First-principles data

compound & space group & system & functional & remark & result \\
\hline
Pt3CuAl6 & No. 156 & - & r²SCAN & - & average DOS within approximately ±0.4 eV of the Fermi level 0.172 states/eV per atom \\
Hg3ZnSe4 & No. 121 & neutral vacant selenium site (Va(Se)), 32-atom cell, from the pure elements & PBEsol & - & energy of formation 1.8 eV \\
Ga2B5P6Sb & No. 160 & neutral vacant boron site (Va(B)) (site 5 of 5), 42-atom cell, from the pure elements & PBEsol & doubtful: a label or description may not fit the structure that was computed & energy of formation 0.7 eV \\
(010) CuGe2P3 surface & No. 9 & 11.3 Å film & HSE06 & - & electron affinity (EA) 4.7 eV \\
Hf4Ir3Cu & No. 139 & zirconium-on-hafnium substitution (Zr(Hf)), 5% Zr & HISS & doubtful: the cells may differ in a second way, such as a distortion that only some of them made, so their differences needn't come from the stated change & average DOS within approximately ±0.4 eV of the Fermi level 0.271 states/eV per atom \\
Mg5ZnN4 & Pmmn & O substituting for N (6-fold site), 1 in 16 & r²SCAN & - & lattice parameter a 6.697 Å; unit-cell parameter b 7.136 Å; lattice parameter c 5.146 Å; average distance from the impurity site to the 6 nearest atoms 2.210 Å; change in average atomic volume 1.290 % \\
Ba3Hf2ZrO9 & No. 164 & chlorine-on-oxygen substitution (Cl(O)) (next to 1 Hf and 1 Zr), 1 in 18 & PBEsol & - & energy of substitution 4.1 eV \\
(001) Na3Ca2TaO6 surface & No. 70 & 9.8 Å film & HSE06 & - & theoretical electronic band gap 3.8 eV \\
PtPd2Te3Se3 & - & sheet & GAM & doubtful & electron affinity (EA) 4.0 eV \\
Sn4Se3STe4 & Cm & - & r²SCAN+rVV10 & - & average DOS within approximately ±0.4 eV of the Fermi level 0.243 states/eV per atom; alloy formation enthalpy from the P21/m parent compounds SnSTe and SnSeTe 0.747 meV atom⁻¹ \\
TiCoNiZn & No. 119 & manganese-on-cobalt substitution (Mn(Co)), 1 in 8 & r²SCAN & - & lattice parameter a 3.947 Å; lattice parameter c 6.205 Å; average distance from the impurity site to the 12 nearest atoms 2.609 Å; change in average atomic volume 0.306 % \\
(0001) Co4Cu surface & No. 166 & 10.1 Å film & MS-B86bl & - & workfunction 5.0 eV \\
(110) B20 PdAl surface & - & 13.7 Å film & optB88-vdW & - & average DOS within approximately ±0.2 eV of the Fermi level 0.360 states/eV per atom \\
wurtzite gallium arsenide & - & nickel-on-gallium substitution (Ni(Ga)), 1 in 18 & r²SCAN & doubtful: the moment doesn't fit the electron count, so bands are partly filled on this k-mesh & net spin magnetization integrated over the cell 1.5 μB; largest atomic spin magnetic moment 0.928 μB \\
(110) ScRhCoIn surface & No. 216 & 4.4 Å film & r²SCAN & - & E_surf 1.6 J/m2 \\
(110) Cu8In surface & No. 139 & 11.0 Å film & TM & doubtful: it includes the strain energy of another functional's geometry & E_surf 2.1 J/m2 \\